Computed values

transition-state theory on ωB97M-V//r2SCAN+rVV10 predicts that the reaction O-H* + SiH(NMe2)3 → O-SiH(NMe2)2* + HNMe2 (SiH(NMe2)3 = tris(dimethylamino)silane) at a full inhibitor layer of (dimethylamino)trimethylsilane (bound by SiMe3(NMe2) + H* → SiC3H9* + C2H7N; 2.8 per nm²), less one molecule per cell, on amorphous SiO2 surface with an OH density of 4.1 nm⁻² (1.45 nm² supercell, gas pressure 10 Pa) (remark: not checked against measurements; a higher saddle may lie on the way; an unconfirmed saddle; one patch of a glass that a learned potential made; the by-product is still bonded; the slab has a lower form; with estimated vibrations) has a log10 of the net rate per site in s⁻¹ at 150 °C, ignoring competing reactions of -5.6, a log10 of the net rate per site in s⁻¹ at 250 °C, ignoring competing reactions of -5.1 and a log10 of the net rate per site in s⁻¹ at 350 °C, ignoring competing reactions of -4.8.
transition-state theory on rev-vdW-DF2//r2SCAN+rVV10 predicts that the reaction N-H* + MoOF4 → N-MoOF3* + HF at a full inhibitor layer of acetylacetone (enol) (bound by Hacac + NH2* → C5H7O2* + NH3; 3.4 per nm²), less one molecule per cell, on a-Si3N4 slab terminated by NH2 (4.3 nm⁻²) and NH (4.3 nm⁻²) (1.16 nm² supercell, gas pressure 10 Pa) (remark: not checked against measurements; its edge-sharing tetrahedra may be unusually reactive; one patch of a glass that a learned potential made; the slab has a lower form; with estimated vibrations) has a log10 of the net rate per site in s⁻¹ at 250 °C, ignoring competing reactions of -7.5, a log10 of the net rate per site in s⁻¹ at 400 °C, ignoring competing reactions of -5.9 and a log10 of the net rate per site in s⁻¹ at 550 °C, ignoring competing reactions of -4.9.
transition-state theory on HSE06-D3(BJ)//r2SCAN+rVV10 gives the reaction triazole → C2H2N3* + H* (by N-H scission; triazole = 1,2,4-triazole) on amorphous HfO2 surface with an OH density of 6.7 nm⁻² (1.19 nm² supercell, gas pressure 10 Pa) (remark: r2SCAN+rVV10 missed its lab check on sticking probabilities; one patch of a glass that a learned potential made; the product can fall back, so it assumes a further step that takes 1 s; with estimated vibrations) a log10 of the net rate per site in s⁻¹ at 150 °C, ignoring competing reactions of -3.3, a log10 of the net rate per site in s⁻¹ at 250 °C, ignoring competing reactions of -2.8, a log10 of the net rate per site in s⁻¹ at 350 °C, ignoring competing reactions of -4.0 and a log10 of the net rate per site in s⁻¹ at 450 °C, ignoring competing reactions of -5.3.
transition-state theory on HSE06-D3(BJ)//r2SCAN+rVV10 predicts that the reaction Mo(CO)6 → Mo(CO)5* + CO at a full inhibitor layer of benzotriazole (bound by benzotriazole + OH* → C6H4N3* + H2O; 3.6 per nm²) on amorphous Al2O3 surface with an OH density of 7.2 nm⁻² (1.11 nm² supercell, gas pressure 10 Pa) (remark: not checked against measurements; from a constrained structure, not a true saddle; one patch of a glass that a learned potential made; the final products' energy is unknown; the slab has a lower form; with estimated vibrations) has a log10 of the net rate per site in s⁻¹ at 150 °C, ignoring competing reactions of -68.9, a log10 of the net rate per site in s⁻¹ at 250 °C, ignoring competing reactions of -55.8 and a log10 of the net rate per site in s⁻¹ at 350 °C, ignoring competing reactions of -46.8.